Calculated properties

* SnCuAg2Se4 (I-4), Co_{Cu} defect, substituted fraction x = 1/4: r²SCAN+rVV10 electronic density of states near the Fermi level (within about 0.4 eV) 0.471 states/eV per atom, spin polarisation near the Fermi level 2.98 %, net magnetic moment of the simulation cell (spin only) 2.838 Bohr magnetons, largest local magnetic moment (spin contribution) 2.337 Bohr magnetons
* Co2Ni2GeSi3 (Pm), Ir substituting for Co (10-fold site), 1 in 8: r2SCAN electronic density of states near the Fermi level (within about 0.4 eV) 0.322 states/eV per atom
* Co$_{4}$InSn$_{4}$Pb$_{3}$ (Amm2): PBEsol electronic density of states near the Fermi level (within about 0.4 eV) 0.736 states/eV per atom, ω$_{max}$(Γ) of the simulation cell 207.4 cm^-1, energy of mixing ΔE$_{mix}$ (reference states: CoInSn and CoSnPb, both in space group P4/mbm) -0.539 meV atom⁻¹
* Sc3SiC (Pm-3m), neutral C vacancy, 35-atom cell: HISS electronic density of states near the Fermi level (within about 0.4 eV) 0.508 states/eV per atom
* Sc$_{4}$IrPt$_{2}$Zn (R$\bar{3}$m), neutral Zn-site vacancy, 32-atom supercell: r²SCAN+SOC electronic density of states near the Fermi level (within about 0.4 eV) 0.460 states/eV per atom
* Ti2PtPdGa2 (P-6m2), Hg substituting for Ga (next to 3 Pd, 2 Pt and 6 Ti), 12.5% Hg: HSE06 electronic density of states near the Fermi level (within about 0.4 eV) 0.467 states/eV per atom
* Y$_{3}$ZnN (Pnma), Ga-on-Zn substitution, site fraction 1/8: BEEF-vdW (remark: doubtful: the average over energy may be far from the value at the Fermi level itself, and can even change the other way) electronic density of states near the Fermi level (within about 0.4 eV) 0.402 states/eV per atom
* Si3C (P-3m1): r2SCAN electronic density of states near the Fermi level (within about 0.4 eV) 0.158 states/eV per atom
* Ni$_{6}$PtGe$_{4}$ (P3m1), Sb-on-Ge substitution (site 1 of 4), site fraction 1/12: HSE06 electronic density of states near the Fermi level (within about 0.4 eV) 0.296 states/eV per atom
* Mn$_{3}$Fe$_{5}$ (R$\bar{3}$m): BLYP (remark: not the ground state; doubtful) electronic density of states near the Fermi level (within about 0.4 eV) 1.621 states/eV per atom
* MgRh$_{4}$Zn$_{2}$In (P4/mmm): optB88-vdW electronic density of states near the Fermi level (within about 0.4 eV) 0.548 states/eV per atom
* Sc3ZnO (P63/m), neutral O vacancy, 30-atom cell: HISS electronic density of states near the Fermi level (within about 0.4 eV) 0.680 states/eV per atom